[LAK on r2SCAN geometries] amorphous indium zinc oxide with an atomic In:Zn ratio of 1:1, O atom (bonded to 3 In and 1 Zn; 3.29 Å from the defect) at interstitial H (charge -1; as H on metal; nearest metals Zn at 1.8 Å, In at 1.9 Å, Zn at 2.0 Å, Zn at 3.0 Å and In at 3.1 Å) (remark: such values missed their lab check; a learned potential made the glass; it may ionize in a larger cell; usually not the lowest form at this charge): ¹⁷O C_Q = -2.17 MHz
[rev-vdW-DF2//r2SCAN+rVV10] clean Si(100) surface in the p(2×2) buckled-dimer reconstruction, etch step (*Si)2(*SiI)SiI → the surface without it + SiI2(g) (SiI2 leaving, with its neighbour's I; once the site has reacted with 1 I2), 1.18 nm² cell (remark: r2SCAN+rVV10 missed its lab check on barriers; for the first to leave a perfect terrace; it's only for a move to another site; the saddle may be that of another motion): forward activation energy = 2.72 eV, E_TS − E_intermediate for the reverse step = 0.48 eV, overall activation energy with desorption included, taken as the largest climb from any state to a later one = 5.03 eV
[HSE06] oxygen vacancy complexed with 2 H in the vicinity of the interface of amorphous Al2O3 with bixbyite-type In2O3(001), 7.3 Å into the bixbyite In2O3 from interface 1 (remark: one site in one model; the passivant doesn't stay bonded at the defect): M_tot (spin) for charge state +3 = 1 Bohr magnetons, maximum on-site spin moment from Hirshfeld partitioning, on In, charge state +3 = 0.10 Bohr magnetons
[RPBE ΔSCF on r2SCAN+rVV10 geometries] clean, distorted cubic TaN(100) surface, O atom (in CO; bonded to C, and to Ta of the surface) of reacted CO (turned into CNO (with N from the slab, on Ta)), coverage 0.65 per nm² (remark: its lab check passed, but had no case like this; the thin slab distorts; the surface is metastable, as it has a lower form; includes a rearrangement of the slab; the slab is probably too thin, so it may be 0.4 eV off; other products may be lower): E_B(O 1s) (E_F = 0, calibrated to one experimental line) = 533.49 eV
[r²SCAN] rutile GeO2, titanium dopant on a germanium site (TiGe), net spin 0 μB at charge 0 and 1 μB at charge -1 (remark: one charge would lose its carrier to a band; such barriers missed their lab check, and real ones can be far lower): classical electron capture barrier at charge 0 from the configuration coordinate diagram = 0.46 eV, classical barrier to hole trapping by the defect in charge state -1, from configuration-coordinate curves = 1.59 eV
[optB88-vdW//r2SCAN+rVV10] pristine W(110), HfI4 adsorbed on a full inhibitor layer of butanethiol (bound by BuSH → C4H9* + S* + ½ H2; 2.7 per nm²), 1.48 nm² cell (remark: not checked against measurements): energy of molecular adsorption, with negative values meaning bound = -0.98 eV
[r²SCAN] amorphous InGaZnO4 generated with a cooling rate of 3 K/ps, O atom (bonded to 3 In and 1 Zn at 1.99 to 2.25 Å), defect-free, quenched sample 4 (remark: such values missed their lab check; a learned potential made the glass; the sign means little, as η is near 1): ¹⁷O C_Q = -2.22 MHz, asymmetry parameter η of the electric field gradient tensor = 0.97
[TASK] hydrogen interstitial close to the amorphous HfO2/amorphous In3GaZn2O8 interface, 0.6 Å into the amorphous HfO2 from interface 1, bonded to 1 O at charge +1, bonded to 2 Hf + 1 Zn at charge -1 (remark: one site in one model; a metastable level in HSE06; the same calculation in HSE06 missed its lab check): (0/-1) charge transition level above the VBM of amorphous In3GaZn2O8 = 0.33 eV
[PBEsol ΔSCF on r2SCAN geometries] diamond-cubic Ge (Fd-3m), As on Ge's site next to N on Ge's site, at the measured lattice, charge 0, atom: Ge with 1 N at 1.94 Å and 3 Ge at 2.45 to 2.53 Å, 1.9 Å from the defect (remark: such values missed their lab check; one k-point can split like atoms by about 0.3 eV): Ge 2p core-electron binding energy shift (ΔCEBE) relative to the pristine lattice = 0.39 eV
[BEEF-vdW on rescaled rev-vdW-DF2 geometries] In_Ta in Al3Ta(110) (Al-terminated, site depth 4.0 Å) (remark: the same calculation in rev-vdW-DF2 missed its lab check on pure metals): substitution energy E_sub with InH3 gas minus 3/2 H2 as the In reservoir and solid Ta as the Ta reservoir = 0.70 eV
[LAK with a full core hole on r2SCAN geometries] amorphous In-Ga-Zn oxide (In:Ga:Zn = 2:1:2), random O atom, defect-free (remark: such values missed their lab check; a learned potential made the glass): O K-edge absorption onset averaged over the 5 sites bonded to 2 In and 2 Zn (0.25 Mb threshold, 1 eV broadening, calibrated to the measured ZnO peak) = 531.82 eV, O K-edge absorption onset averaged over the 4 sites bonded to 3 In and 1 Zn (0.25 Mb threshold, 1 eV broadening, calibrated to the measured ZnO peak) = 531.50 eV, O K-edge XAS onset energy averaged over the 4 sites coordinated by 1 In, 1 Ga and 1 Zn (at a cross section of 0.25 Mb, broadened by 1 eV, aligned to the experimental ZnO peak) = 531.96 eV, E_centroid (O K-edge XAS, 528–548 eV, 1 eV broadening, calibrated to expt. ZnO peak, avg. of 32 sites) = 538.44 eV, centre of gravity of the oxygen K-edge X-ray absorption from 528 to 548 eV, with 1 eV broadening and the energy scale set by the measured ZnO peak, smallest of 32 site values = 537.91 eV, spectral centre of mass of the O K-edge absorption (528 to 548 eV, 1 eV smearing, calibrated using the measured peak of ZnO, maximum among 32 sites) = 539.03 eV
[harmonic transition-state theory on r2SCAN+rVV10//rev-vdW-DF2] the reaction Mo((CH3)3CN)2(N(CH3)2)2(NH)* → Mo((CH3)3CN)2(N(CH3)2)(NH)* + N(CH3)2* on Mo/N-terminated β-Mo2N(001) (remark: the same calculation in rev-vdW-DF2 missed its lab check on barriers): lg(k_fwd/s⁻¹) at 200 °C = 9.0, lg(k_fwd/s⁻¹) at 300 °C = 9.6, lg(k_fwd/s⁻¹) at 400 °C = 10.0
[RPBE//r2SCAN+rVV10] Cl adsorbed on clean Mo(100), coverage 7.6 nm⁻², reaction 1/2 Cl2(g) → Cl(surface), 0.79 nm² cell (remark: r2SCAN+rVV10 missed its lab check; r2SCAN+rVV10's magnetism here may be an artefact): ΔE_r averaged over coverage from 0 to this value = -2.57 eV, ΔE_r averaged over the coverage interval starting at 5.1 nm⁻² and ending at this coverage = -2.04 eV
[r2SCAN with spin–orbit coupling] NiRhAs (P4/nmm), r2SCAN structure: specific Sharvin conductance, (001) plane = 0.217 ×10¹⁵ S/m², specific Sharvin conductance, (100) plane = 0.283 ×10¹⁵ S/m², specific Sharvin conductance, (110) plane = 0.256 ×10¹⁵ S/m², specific Sharvin conductance, (101) plane = 0.266 ×10¹⁵ S/m², specific Sharvin conductance, (111) plane = 0.254 ×10¹⁵ S/m²
[HSE06//r2SCAN+rVV10] initially bare β-Si3N4(10-10), after replacing 2 N by 3 O at 3.0 places per nm², 1.32 nm² cell (remark: a rebuilt layer, which a real surface needn't reach; this coverage is unstable against its neighbours, or a lower structure was missed): modification-induced vacuum level shift, measured against the potential deep inside the slab = -0.26 eV
[r2SCAN with HSE06 band edges] zinc-blende BP (F-43m), carbon at an interstitial site (C_i), in the growth that favours it most, with chemical potentials relative to the elements of 0 eV for C (remark: a lower state may be missing; not checked against measurements): formation energy at the VBM for charge state +2 = 5.18 eV, formation energy at the VBM for charge state +1 = 4.67 eV, formation energy at the VBM for charge state 0 = 5.72 eV, formation energy at the VBM for charge state -1 = 7.40 eV, formation energy at the VBM for charge state -2 = 10.02 eV, defect formation energy at mid-gap = 5.65 eV